DFT results

Formula & Symmetry & Functional & Result \\
\hline
HfZrMoPd & F-43m & r²SCAN & λ_dip (reflectance) 410 nm; dip reflectivity R_dip 44 % \\
In2SnO5 (indium tin oxide) & Cmcm & r²SCAN & per-atom electron population of the occupied In(5p) states 0.7; occupied In 5p band center relative to the valence band maximum -2.69 eV; per-atom electron population of the occupied O(2p) states 5.0; occupied O 2p band center relative to the valence band maximum -1.91 eV \\